First-principles data

PBEsol+U run on tetragonal NdScSi (neodymium scandium silicide) in I4/mmm finished: net moment = 1.3 μB/atom